Simulation summary

At the r²SCAN level, Ti at the Hf position complexed with Al at the Hf position in ordered Hf0.5Zr0.5O2 (space group Pc) (chemically ordered alloy, most stable configuration at every charge state) (remark: the supercell may bias an open shell's anisotropy; not checked against measurements) shows a dE_f/dε_∥ ((001) biaxial strain, tension positive, charge state -2, EF = E_VBM) of -25 meV/% and a first derivative of the defect formation energy with respect to tensile strain, [100] uniaxial stress, q = -2, Fermi level pinned at the top of the valence band of -15 meV/%.